Computed values

According to PBEsol ΔSCF on r2SCAN+rVV10 geometries, an N atom (in C6H18HfN3; bonded to 2 C and Hf; accepting an H bond from N; one of 3 alike) of the adsorbed product of the step N-H* + Hf(NMe2)4 → N-Hf(NMe2)3* + HNMe2 on θ-TaN(0001), with a full layer of NH in the places of the next N (coverage 1.12 × 10¹⁴ cm⁻²) (remark: its lab check passed, but had no case like this; an idealized termination; the program warned about the relaxation's electronic state; the slab is probably too thin, so it may be 0.4 eV off; the product may have lower forms) has a BE(N 1s) relative to the Fermi edge with single-line experimental calibration of 397.73 eV and a N 1s binding energy shift relative to the substrate peak of -0.50 eV. At the PBEsol ΔSCF on r2SCAN+rVV10 geometries level, an N atom (in H8NSi3; bonded to 3 Si) of reacted trisilylamine (split into ClH8NSi3 (with Cl from the slab, with no bond to the surface) and H (on Ge)) on Si₀.₅Ge₀.₅(100)-(2×1):Cl with one Cl per dimer atom (coverage 0.82 × 10¹⁴ cm⁻²) (remark: its lab check passed, but had no case like this; one random arrangement of the alloy; other products may be lower) shows a N 1s core-level binding energy (CLBE, from the surface's pre-adsorption vacuum level, aligned to one measured peak) of 403.33 eV.